DFT results

With harmonic transition-state theory on r²SCAN+rVV10//rev-vdW-DF2, we obtain for H2(ads) → 2 H(ads) on the Ir(211) surface with a preadsorbed hfac coverage of 2.2 nm⁻² (1.82 nm² cell, hfac: hexafluoroacetylacetonate) (remark: the same calculation in rev-vdW-DF2 missed its lab check on clean surfaces' barriers; any barrier to entering the layer is left out; the saddle is mainly another motion than the bond's breaking) a log10 of the reaction probability per collision from the gas (300 °C, if the layer doesn't block it) of 0.0.
With RPBE//rev-vdW-DF2, we obtain for the elementary step BH3* → BH2* + H* on Cl-covered Mo(321) with 7.2 preadsorbed Cl atoms per nm² (supercell area of 1.11 nm²) (remark: the layer rearranges into a higher form than its reference, and a lower one may exist; any barrier to entering the layer is left out; the top lies below the separated reactants or products) an energy of the transition state relative to the gas-phase reactant of -1.58 eV.
With r²SCAN with a full core hole, we obtain for an O atom (of a hydroxyl; neighbours Zn at 1.96 Å (which has 4 O), Zn at 2.06 Å (4 O), In at 2.22 Å (6 O); H at 0.984 Å; 0.98 Å from the defect) at interstitial H (charge +1; as a hydroxyl; nearest metals Zn at 2.4 Å, Zn at 2.4 Å, In at 2.7 Å, In at 2.9 Å and Ga at 3.0 Å) in a-In–Ga–Zn–O with cation ratio In:Ga:Zn = 3:1:1 (1 eV line broadening, absolute energy scale set by the measured peak of ZnO) (remark: not checked against measurements; a learned potential made the glass) a peak cross-section of the O K-edge absorption (1st of 3 peaks) of 1.07 Mb, a peak cross-section of the O K-edge absorption (2nd of 3 peaks) of 1.60 Mb and a peak cross-section of the O K-edge absorption (3rd of 3 peaks) of 0.46 Mb.
Calculations on an O atom (bonded to 1 Ga and 2 Zn; 3.84 Å from the defect) at an O vacancy (charge +2; the missing O was bonded to 2 Ga and 1 Zn; nearest metals Ga at 1.7 Å, Ga at 2.3 Å, Zn at 2.5 Å, Ga at 3.4 Å and Zn at 3.7 Å) in a-In–Ga–Zn–O with cation ratio In:Ga:Zn = 2:3:1 with HSE06 on r²SCAN geometries (remark: such values missed their lab check; a learned potential made the glass; includes a lasting rearrangement of the glass) yield a quadrupole coupling C_Q of ¹⁷O of 3.92 MHz.
With LAK ΔSCF on r²SCAN geometries, we obtain for an O atom (of a hydroxyl; neighbours In at 2.16 Å (which has 6 O), In at 2.22 Å (5 O), Zn at 2.28 Å (5 O); H at 0.964 Å; 0.96 Å from the defect) at interstitial H (charge +1; as a hydroxyl; nearest metals In at 2.7 Å, In at 2.8 Å, Zn at 2.8 Å, Zn at 2.8 Å and Ga at 3.1 Å) in a-In–Ga–Zn–O with cation ratio In:Ga:Zn = 2:1:3 (remark: a learned potential made the glass; includes a lasting rearrangement of the glass; without the cell's charged background, about 0.2 eV higher per unit of positive charge) a core-level O 1s binding-energy shift (relative to its element's mean in the defect-free film) of 1.41 eV.
With HSE06 on r²SCAN geometries, we obtain for an In atom (bonded to 5 O; to 4 O without the defect; 3.84 Å from the defect) at an O vacancy (charge +2; the missing O was bonded to 1 In and 3 Zn; nearest metals Zn at 1.6 Å, Zn at 2.2 Å, Zn at 2.2 Å, In at 3.2 Å and In at 3.3 Å) in amorphous ternary oxide containing indium and zinc in a mole ratio of 1 to 2 (remark: such values missed their lab check, which had only other elements; a learned potential made the glass; includes a lasting rearrangement of the glass) a quadrupole coupling C_Q of ¹¹⁵In of -221 MHz.
With r²SCAN-D4//ωB97X-D3(BJ), we obtain for the gas-phase oxidative addition of GeH4 to RhCl(PF3) to form RhH(GeH3)Cl(PF3) (remark: the same calculation in ωB97M-V missed its lab check on activation energies; a lower saddle may exist) a transition-state enthalpy at 298 K (relative to the separated reactants, triplet path, step 2 of 2) of -5.0 kJ/mol.
With rev-vdW-DF2, we obtain for subsurface interstitial H under the Si/Ti-terminated C54-TiSi2(131) surface (axes a < b < c, the most weakly bound atom of an adsorbed layer of 9.5 H atoms/nm² (7 per cell), with the others left on the surface, most stable site up to 2.15 Å deep) a height of H above the clean surface's top atoms of -1.16 Å, a distance from H to the nearest Si of 1.74 Å, a distance from H to the nearest Ti of 1.86 Å, a distance from H to the nearest other H of the layer of 2.99 Å and a Bader charge of H of -0.56 e.